Calculated properties

- Ge (110) on top of GaAs (110): r2SCAN+rVV10 with HSE06 band edges Ev(Ge) - Ev(GaAs) 0.589 eV, Ec(Ge) - Ec(GaAs) -0.0463 eV [lab value: the interface of GaAs with Ge: conduction band offset 0.15 eV (in size, p-Ge on n- or p-GaAs, current-voltage); the interface of Ge with GaAs: valence band offset 0.56 eV (in size)]
- GeSe (001) on top of cubic ZnS (110): r2SCAN+rVV10 with HSE06 band edges Ev(GeSe) - Ev(ZnS) 1.24 eV, Ec(GeSe) - Ec(ZnS) -0.833 eV
- Ca2LaAu3 (Cmmm): r2SCAN meta-GGA compression modulus 61 GPa
- Ni5Ge3 (001)/hexagonal GaN (10-10) interface: r2SCAN+rVV10 (remark: this method failed a lab check: work of separation) work per unit area to separate the interface into two free surfaces 2.26 J/m^2